Computed values

HSE06+D3(BJ) predicts that germanium ditelluride (P2$_{1}$/c) (in the SiTe$_{2}$ lattice) has a theoretical E$_{g}$ (direct) of 1.149 eV.
BLYP predicts that CABB (Fm$\bar{3}$m) (at 6 GPa) has an average volume per atom of 33 Å^3/atom.